copper germanide (Cu3Ge) [I4/mmm] by r2SCAN meta-GGA -> computed band-gap energy 0.00 eV